DFT results

With DFT (r2SCAN), we obtain for a (012)-oriented surface of InSc3O2 (No. 59) a surface energy of 1.21 J/m2.
Calculations on the (1-21) surface of Rb3As4OCl6F7 (P1) with DFT (r2SCAN) yield a surface energy of 0.09 J/m2.
With r2SCAN+rVV10, we obtain for a (103)-oriented surface of Zn3CdSb8 (No. 4) (remark: perhaps lowered by a distortion) a surface energy of 0.53 J/m2.
Calculations on a (010)-oriented surface of monoclinic tungstic oxide (No. 14) with r2SCAN+U yield a surface energy of 1.12 J/m2.
With DFT (r2SCAN), we obtain for the (10-2) surface of Bi2Ti2O7 (Cc) a surface energy of 0.85 J/m2.
With DFT (r2SCAN), we obtain for a (21-30)-oriented surface of Pd5Ba (No. 191) a surface energy of 1.28 J/m2.
Calculations on a (302)-oriented surface of α-Zr5Si4 with DFT (r2SCAN) yield a surface energy of 2.03 J/m2.
Calculations on the (212) surface of KAcS2 (P4/mmm) with r2SCAN+rVV10 (remark: perhaps lowered by a distortion) yield a surface energy of 0.60 J/m2.
Calculations on a (100)-oriented surface of InRh2Sc (No. 123) with DFT (r2SCAN) yield a surface energy of 1.82 J/m2.
With r2SCAN+rVV10, we obtain for a (110)-oriented surface of TlCs2Sb3As4 (No. 19) a surface energy of 0.18 J/m2.
Calculations on a (021)-oriented surface of WSn3O6 (No. 2) with DFT (r2SCAN) yield a surface energy of 0.18 J/m2.
Calculations on the (113) surface of Fe8Co3Au (P4/mmm) with DFT (r2SCAN) yield a surface energy of 2.31 J/m2.
Calculations on a (103)-oriented surface of RhFe2 (No. 139) with DFT (r2SCAN) yield a surface energy of 2.34 J/m2.
With r2SCAN+U, we obtain for the (0001) surface of NaNiIO6 (P312) (no spin) (remark: may be polar) a surface energy of 0.91 J/m2.
Calculations on a (10-11)-oriented surface of PaB12 (No. 194) with DFT (r2SCAN) yield a surface energy of 2.48 J/m2.
With DFT (r2SCAN), we obtain for the (101) surface of GeSi (P21) a surface energy of 1.41 J/m2.
Calculations on the (011) surface of Pt2SnO6 (P21/c) with DFT (r2SCAN) yield a surface energy of 1.72 J/m2.
Calculations on a (104)-oriented surface of Sn2Ag2Sr (No. 139) with DFT (r2SCAN) yield a surface energy of 0.70 J/m2.
With DFT (r2SCAN), we obtain for a (01-12)-oriented surface of Lu2O2Te (No. 164) a surface energy of 0.68 J/m2.
Calculations on a (110)-oriented surface of AlGaCu2Se4 (No. 82) with DFT (r2SCAN) yield a surface energy of 0.45 J/m2.
With r2SCAN+rVV10, we obtain for a (111)-oriented surface of CoTcSc2 (No. 225) a surface energy of 1.93 J/m2.
With DFT (r2SCAN), we obtain for the (010) surface of Ag4AsPS6 (Cm) a surface energy of 0.19 J/m2.
Calculations on the (01-18) surface of CuSiPS (R3m) with r2SCAN+rVV10 (remark: may be polar) yield a surface energy of 1.00 J/m2.
With r2SCAN+rVV10, we obtain for a (2-1-13)-oriented surface of Ga27Cs8Sb19 (No. 146) (remark: may be polar) a surface energy of 0.67 J/m2.
With r2SCAN+rVV10, we obtain for the (20-21) surface of KBa6Ag3Te14 (P63/mcm) (remark: may be polar) a surface energy of 0.56 J/m2.
Calculations on a (001)-oriented surface of MoNb2Se (No. 129) with DFT-PBEsol yield a surface energy of 0.09 J/m2.
Calculations on a (001)-oriented surface of siliceous ferrierite (silicon dioxide) (No. 71) with DFT (r2SCAN) (remark: may be polar) yield a surface energy of 1.16 J/m2. Measurements on SiO2 (amorphous) find a mean surface energy of 0.259 J/m² (296 K, surface in air, HF solution calorimetry).
Calculations on a (10-13)-oriented surface of W2ScC3 (No. 194) with DFT (r2SCAN) yield a surface energy of 2.91 J/m2.
With DFT (r2SCAN), we obtain for a (001)-oriented surface of dicalcium stannate (Ca2SnO4) (No. 61) a surface energy of 0.97 J/m2.
Calculations on a (10-1)-oriented surface of Ti5Li2N7 (No. 12) with DFT (r2SCAN) yield a surface energy of 1.32 J/m2.
With DFT (r2SCAN), we obtain for a (10-10)-oriented surface of Zn6Nd2Ge3 (No. 189) a surface energy of 1.15 J/m2.
Calculations on a (221)-oriented surface of Ga3CdLiAs4 (No. 215) with r2SCAN+rVV10 (remark: may be polar) yield a surface energy of 0.87 J/m2.